DFT results

compound  space group  system  functional  result  lab value
hexagonal NdPtSb  P6_3mc, No. 186  -  DFT-PBEsol  crystallographic density Dx 10.92 g cm⁻³; N(EF) 0.24 per eV per atom  -
triclinic CoThI5F  P1, No. 1  -  r2SCAN+U  crystallographic density Dx 4.78 g cm⁻³; E_compound − E_competing phases 86 meV/atom  -
CsPbO(CO3)  P1  -  r2SCAN+rVV10  crystallographic density Dx 5.79 g cm⁻³; E_compound − E_competing phases 59 meV/atom; cohesive energy (E_coh) 4.83 eV/atom  -
orthorhombic Fe3O2F5  C222_1, No. 20  -  r2SCAN+U  crystallographic density Dx 4.38 g cm⁻³  -
tetragonal ordered MnTe0.75Se0.25  I-42m, No. 121  -  DFT (r2SCAN)  crystallographic density Dx 4.78 g cm⁻³; cohesive energy (E_coh) 3.45 eV/atom  -
C3H2N2Cl12  P1  -  PBE+D3  crystallographic density Dx 1.80 g cm⁻³  -
cubic TaOs3  Pm-3m, No. 221  -  DFT-PBE  crystallographic density Dx 20.57 g cm⁻³; cohesive energy (E_coh) 8.47 eV/atom; N(EF) 1.07 per eV per atom  -
monoclinic NaGeVSiO6  C2, No. 5  -  r2SCAN+U  crystallographic density Dx 4.03 g cm⁻³  -
cubic LuB  Fm-3m, No. 225  nonmagnetic calculation  DFT (r2SCAN)  crystallographic density Dx 9.06 g cm⁻³; cohesive energy (E_coh) 5.07 eV/atom; N(EF) 1.44 per eV per atom  -
tetragonal Fe2VF6  P4_2/mnm, No. 136  -  r2SCAN+U  crystallographic density Dx 4.13 g cm⁻³; E_compound − E_competing phases 2 meV/atom  -
FeOs2As6  Pnnm  -  DFT (r2SCAN)  crystallographic density Dx 9.94 g cm⁻³; cohesive energy (E_coh) 4.46 eV/atom  -
orthorhombic La2In3Sn3  Pmmm, No. 47  -  DFT-PBE  crystallographic density Dx 7.32 g cm⁻³; E_compound − E_competing phases -23 meV/atom; cohesive energy (E_coh) 3.67 eV/atom; N(EF) 0.54 per eV per atom  -
cubic CsK2P  Fm-3m, No. 225  -  r2SCAN+rVV10  crystallographic density Dx 3.09 g cm⁻³; cohesive energy (E_coh) 1.90 eV/atom  -
triclinic GeS2Br6F6  P-1, No. 2  -  r2SCAN+D4  crystallographic density Dx 3.27 g cm⁻³  -
orthorhombic CeTa2B6  Immm, No. 71  -  DFT-PBE  crystallographic density Dx 9.41 g cm⁻³; cohesive energy (E_coh) 7.05 eV/atom; N(EF) 0.64 per eV per atom  -
PbSiO3  Pcca  -  DFT (r2SCAN)  crystallographic density Dx 6.85 g cm⁻³; E_compound − E_competing phases 78 meV/atom; cohesive energy (E_coh) 5.49 eV/atom  PbSiO3 (P2/c): density 6.49 g/cm³ (crystalline)
monoclinic MnMo2O4  P2/m, No. 10  -  r2SCAN+U  crystallographic density Dx 5.97 g cm⁻³; E_compound − E_competing phases 150 meV/atom  -
tetragonal ScIrPt2  P4/mmm, No. 123  -  DFT (r2SCAN)  crystallographic density Dx 16.86 g cm⁻³; E_compound − E_competing phases 32 meV/atom; cohesive energy (E_coh) 6.56 eV/atom; N(EF) 0.65 per eV per atom  -
Mn3Sn2  Pnma  -  DFT (r2SCAN)  crystallographic density Dx 7.24 g cm⁻³; E_compound − E_competing phases -17 meV/atom; cohesive energy (E_coh) 3.30 eV/atom; N(EF) 0.58 per eV per atom  -
trigonal sodium gadolinium fluoride  P3, No. 143  -  DFT-PBE  crystallographic density Dx 5.43 g cm⁻³; E_compound − E_competing phases -35 meV/atom; cohesive energy (E_coh) 5.20 eV/atom  -
tetragonal RbZn4As3  P4/mmm, No. 123  -  DFT (r2SCAN)  crystallographic density Dx 5.29 g cm⁻³; E_compound − E_competing phases -23 meV/atom; cohesive energy (E_coh) 2.30 eV/atom  -
tetragonal Rb2SiI6  P4/mnc, No. 128  -  r2SCAN+rVV10  crystallographic density Dx 4.57 g cm⁻³; E_compound − E_competing phases 76 meV/atom; cohesive energy (E_coh) 2.59 eV/atom  -
monoclinic NaB3CN2  Pm, No. 6  nonmagnetic calculation  DFT (r2SCAN)  crystallographic density Dx 1.99 g cm⁻³; cohesive energy (E_coh) 6.11 eV/atom  -
monoclinic TlF2  P2_1/c, No. 14  -  r2SCAN+rVV10  crystallographic density Dx 7.93 g cm⁻³; E_compound − E_competing phases 36 meV/atom; cohesive energy (E_coh) 3.39 eV/atom  -